Simulation summary

PBE0-D3(BJ)//ωB97X-D3(BJ) run on gas-phase dissociative electron attachment e⁻ + Mo(NtBu)(OH)2 → Mo(OH)2 + NtBu⁻ (remark: not checked against measurements; a ground state's spin is unsure) finished: thermodynamic threshold energy at 0 K = 4.32 eV